Calculated properties

1. MgY2N [P63/mmc]: PBEsol elastic tensor component C33 115.0 GPa, elastic tensor component C44 1.52 GPa, ν_VRH 0.397
2. V3Rh2Pt [P4/mmm]: HSE06 elastic tensor component C33 441.5 GPa, elastic tensor component C44 108.5 GPa, ν_VRH 0.329, longitudinal sound speed in the polycrystalline material 5.972 km/s, speed of sound (shear waves, polycrystal) 3.013 km/s, θD from elastic constants 423.4 K
3. Co3TlAl2 [P4/mmm]: PBEsol elastic tensor component C33 242.7 GPa, elastic tensor component C44 86.93 GPa, ν_VRH 0.285, longitudinal sound speed in the polycrystalline material 5.450 km/s, speed of sound (shear waves, polycrystal) 2.991 km/s, θD from elastic constants 425.4 K
4. Ag2ThBr6 [P-31m]: HSE06+D3(BJ) elastic tensor component C33 29.85 GPa, elastic tensor component C44 6.63 GPa, ν_VRH 0.323
5. Ta3Al2 [P4/mbm]: PBEsol elastic tensor component C33 279.7 GPa, elastic tensor component C44 142.4 GPa, ν_VRH 0.240, longitudinal sound speed in the polycrystalline material 5.326 km/s, speed of sound (shear waves, polycrystal) 3.114 km/s, θD from elastic constants 403.4 K
6. SrY2Al9 [R-3m]: PBEsol elastic tensor component C33 143.9 GPa, elastic tensor component C44 33.31 GPa, ν_VRH 0.266, longitudinal sound speed in the polycrystalline material 5.993 km/s, speed of sound (shear waves, polycrystal) 3.382 km/s, θD from elastic constants 413.2 K
7. Ta3W2V [P4/mmm]: PBEsol elastic tensor component C33 345.0 GPa, elastic tensor component C44 56.99 GPa, polarization-averaged intraband plasma energy 7.197 eV, basal-plane Drude plasma energy ħω_p 7.545 eV, ωp ∥ c 6.445 eV, product of resistivity and electron mean free path, averaged over directions 5.785 10⁻¹⁶ Ω m²
8. BaHfN2 [P4/nmm]: r²SCAN elastic tensor component C33 140.3 GPa, elastic tensor component C44 36.17 GPa, ν_VRH 0.325, longitudinal sound speed in the polycrystalline material 4.671 km/s, speed of sound (shear waves, polycrystal) 2.379 km/s, θD from elastic constants 303.8 K
9. Sc2YAl3N6 [P3m1]: PBEsol elastic tensor component C33 490.8 GPa, elastic tensor component C44 139.5 GPa, ν_VRH 0.231, longitudinal sound speed in the polycrystalline material 9.383 km/s, speed of sound (shear waves, polycrystal) 5.547 km/s, θD from elastic constants 842.5 K
10. NbRh3Ga2 [P4/mmm]: HSE06 elastic tensor component C33 359.1 GPa, elastic tensor component C44 116.6 GPa, ν_VRH 0.308, longitudinal sound speed in the polycrystalline material 5.872 km/s, speed of sound (shear waves, polycrystal) 3.095 km/s, θD from elastic constants 426.5 K
11. Nb3RuMo4 [P4/mmm]: HSE06 elastic tensor component C33 407.7 GPa, elastic tensor component C44 64.48 GPa, ν_VRH 0.358, longitudinal sound speed in the polycrystalline material 5.986 km/s, speed of sound (shear waves, polycrystal) 2.817 km/s, θD from elastic constants 374.8 K
12. CuAg3 [P-6m2]: HSE06 elastic tensor component C33 148.5 GPa, elastic tensor component C44 24.39 GPa, ν_VRH 0.357, longitudinal sound speed in the polycrystalline material 3.699 km/s, speed of sound (shear waves, polycrystal) 1.746 km/s, θD from elastic constants 230.0 K
13. MoAs (molybdenum monoarsenide) [P-6m2]: PBEsol elastic tensor component C33 418.7 GPa, elastic tensor component C44 162.0 GPa, maximum phonon frequency at Γ (simulation cell) 297.4 1/cm, ν_VRH 0.260, longitudinal sound speed in the polycrystalline material 6.317 km/s, speed of sound (shear waves, polycrystal) 3.600 km/s
14. MgPd3Ag2 [P-3m1]: PBEsol elastic tensor component C33 271.6 GPa, elastic tensor component C44 36.31 GPa, ν_VRH 0.370, longitudinal sound speed in the polycrystalline material 4.395 km/s, speed of sound (shear waves, polycrystal) 1.997 km/s, θD from elastic constants 268.7 K
15. Zr4Pt2CN [P-3m1]: PBEsol elastic tensor component C33 322.7 GPa, elastic tensor component C44 82.70 GPa, ν_VRH 0.340, longitudinal sound speed in the polycrystalline material 5.183 km/s, speed of sound (shear waves, polycrystal) 2.551 km/s, θD from elastic constants 341.0 K
16. Hf2Zr2As [P-3m1]: PBEsol elastic tensor component C33 187.4 GPa, elastic tensor component C44 39.60 GPa, ν_VRH 0.351, longitudinal sound speed in the polycrystalline material 4.008 km/s, speed of sound (shear waves, polycrystal) 1.922 km/s, θD from elastic constants 231.6 K